Computed values

SnGe7B24 (Cm, monoclinic), (10-1) slab / r2SCAN meta-GGA / specific surface energy: 1.97 J/m2